First-principles data

Formula; System; Functional; Remark; Result
the aqueous cleavage of the Ti-O bond of TiF3-OTi(OH)3 (a cluster model of TiO2) by F⁻; 3 further explicit waters, etchant at 1 mol/L, a path on which the metal first binds the new group; r²SCAN-D4/SMD//B3LYP-D4; "this method missed its lab check; the metal has fewer neighbors than in many solids, so may react far more easily than its film; the metal may hold too few waters; ωB97M-V's barriers on metals are below measured ones; forms with a further bridge, which can be much lower, were left out"; log10 of the Eyring rate per bond in s⁻¹ (25 °C, 1 mol/L of etchant) 4.2
aqueous etch step in which H2O cleaves the Si-Si bond of SiF₃-Si(SiH₃)(GeH₃)₂ (cluster model of SiGe); 3 further explicit waters, in pure water, associative path; r²SCAN-D4/SMD//B3LYP-D4; "this method missed its lab check; the change with temperature is unreliable"; "log10 of the Eyring rate per bond in s⁻¹ (80 °C, in pure water) 1.7; log10 of the Eyring rate per bond in s⁻¹ (160 °C, in pure water) 2.2"